Simulation summary

atom of silicon replacing aluminum at the coincidence interface joining the (111) face of Al3Sc to the (0001) face of ruthenium, one solute atom per 0.87 nm², matched at 3:13 surface cells, rotated by 16.1°, Ru strained by 2.7% and 2.7% by DFT-r2SCAN (remark: not checked against measurements; an idealized interface, with no sites tried inside the Ru; the conductor would break within itself first) => free-surface segregation energy from a substitutional site in bulk Al3Sc (negative if bound) (solute on the Al3Sc fracture surface) -0.56 eV
polar orthorhombic HfO2 in Pca2_1, No. 29, Va_Hf–Si_Hf complex, in the lowest form on its migration path by DFT-HSE06 (remark: a rival form or path lies close; not checked against measurements) => relaxation volume (charge -4, Fermi level at the valence band top) 13.1 Å³, relaxation volume (charge -4, Fermi level at the conduction band bottom) 7.5 Å³